First-principles data

crystal  symmetry  system  method  result
cubic V  Pm-3n  (001) surface plane, film 8.9 angstroms in thickness  GGA-PBEsol  DOS within ~0.2 eV of E_F 1.518 states/eV per atom
trigonal CdHgTe2  P3121  neutral missing tellurium atom (v_Te), periodic cell with 36 atoms  HSE06  calculated maximum bandgap in the neighbourhood of the Fermi energy 1.449 eV; calculated highest occupied to lowest unoccupied eigenvalue gap 1.449 eV